Calculated properties

When monoclinic Mo2TiTe6 (space group C2/m) is calculated with rVV10, the bulk modulus B is 39 GPa.

When tetragonal KSr2Ca3 (space group P4/mmm) is calculated with PET-MAD-S 1.6 (machine-learned potential), the bulk modulus B is 11 GPa.

When La2SbTe (space group R3m) is calculated with PET-MAD-S 1.6 (machine-learned potential), the bulk modulus B is 52 GPa.

When MgInGa4O8 (space group F-43m) is calculated with PBEsol, the bulk modulus B is 168 GPa.

We ran PET-OMAD-S (machine-learned potential) on monoclinic Cs2BaZn2Se4 (space group C2/m) and found that its bulk modulus B is 17 GPa.

When trigonal SiBiTe3 (space group P-31m) is calculated with LDA, the bulk modulus B is 27 GPa.

When monoclinic Ga3AlPN3 (space group Pm) is calculated with PBEsol, the bulk modulus B is 149 GPa.

We ran PBEsol on CdSnO3 (space group R3c) and found that its bulk modulus B is 164 GPa. Measurements on CdSnO3 (phase not stated) find a bulk modulus of 185 GPa.

We ran PBEsol on rhombohedral Sc2OS (space group R-3m) and found that its bulk modulus B is 139 GPa.

When trigonal YSbO2S (space group P3m1) is calculated with PBEsol, the bulk modulus B is 113 GPa.

When SrMgAsBr (space group P4/nmm) is calculated with PBEsol, the bulk modulus B is 36 GPa.

We ran PBEsol on cubic ScCuCoGa (space group F-43m) and found that its bulk modulus B is 140 GPa.

When Nb2CSb MAX phase is calculated with PBEsol, the bulk modulus B is 190 GPa.

When orthorhombic Zr4PdAg (space group Cmmm) is calculated with HSE06, the bulk modulus B is 118 GPa.

We ran PBEsol on rhombohedral GaAlS3 (space group R3c) and found that its bulk modulus B is 99 GPa.

When tetragonal ZrCuGa2 (space group P4/nmm) is calculated with MACE-MPA-0 (machine-learned potential), the bulk modulus B is 106 GPa.

When trigonal CsLaSe2 (space group P-3m1) is calculated with PET-OMat-S (machine-learned potential), the bulk modulus B is 29 GPa.

We ran PBEsol on orthorhombic Ba2AuO3 (space group Immm) and found that its bulk modulus B is 87 GPa.

When alpha-cadmium sulfate (space group Pmn2_1) (at 4 GPa) is calculated with PBEsol, the bulk modulus B is 94 GPa.

When tetragonal ordered ZnS0.8Se0.2 (space group I-4) is calculated with PET-OMAD-S (machine-learned potential), the bulk modulus B is 73 GPa.

When tetragonal La4Pd2Zn2BC (space group I4/mmm) is calculated with r²SCAN, the bulk modulus B is 74 GPa.

We ran SevenNet-l3i5+D3(BJ) (machine-learned potential) on Zn2TiPbO6 (space group R3) and found that its bulk modulus B is 163 GPa.

When tetragonal FeCo2AlC (space group P4/mmm) is calculated with PBEsol, the bulk modulus B is 255 GPa.

We ran PBEsol on orthorhombic ordered Si0.5Ge0.5O2 (space group C222_1) and found that its bulk modulus B is 16 GPa.

When cubic NbOsAs (space group F-43m) is calculated with HSE12, the bulk modulus B is 232 GPa.

We ran PBEsol on trigonal Mn2RuC6As6 (space group P-31m) and found that its bulk modulus B is 22 GPa.

When tetragonal Sc6Co4NiPd (space group I4/mmm) is calculated with PET-OMat-S (machine-learned potential), the bulk modulus B is 109 GPa.

We ran MACE-MPA-0 (machine-learned potential) on tetragonal NaGaSnO4 (space group I-4) and found that its bulk modulus B is 43 GPa.

We ran PBEsol on rhombohedral HgSnCl6 (space group R-3) and found that its bulk modulus B is 23 GPa.

When AuCuAl2O4 (space group P-6m2) is calculated with PBEsol, the bulk modulus B is 188 GPa.

We ran PBEsol on trigonal ZrPt2O6 (space group P-31m) and found that its bulk modulus B is 220 GPa.

When trigonal NbMoSeTe3 (space group P3m1) is calculated with rVV10, the bulk modulus B is 39 GPa.